Computed values

Task: estimate the rev-vdW-DF2//r2SCAN+rVV10 result for the etch step (*O)3SiF + HCl(g) + H2O(g) → (*O)2SiClF + *OH + H2O(g) (HCl breaking the Si-O back bond, with H2O as the proton's relay) on hydroxylated (101) face of α-cristobalite (SiO2) bearing 4.9 Q³ silanols per nm² (supercell cross-section 1.63 nm²) (remark: not checked against measurements; a better way to the gas may need less).
Answer: energy required to desorb the volatile reaction product 0.55 eV

Task: estimate the rev-vdW-DF2//r2SCAN+rVV10 result for the etch step (*Si)SiF3 + HCl(g) → *SiH + SiClF3(g) (HCl breaking the last Si-Si back bond; once the site has reacted with 2 HF) on Si(100)-(2×1) slab fully H-capped at the dimers, one H per dimer atom (1.18 nm^2 surface supercell) (remark: not checked against measurements; a better way to the gas may need less; other bonds change too; the product probably lies well above its usual form).
Answer: reaction energy of the product desorption step 0.30 eV